According to HSE06@PBE, Cd$_2$MgS$_3$ (P3m1) (under biaxial strain of +3.6% in the (0001) plane, other dimensions fixed) has a computed smallest direct gap of 2.354 eV.